CAM-B3LYP predicts that tetragonal Bi$_3$O$_4$Br (P4/mmm) has a theoretical band gap E$_g$ of 4.82 eV.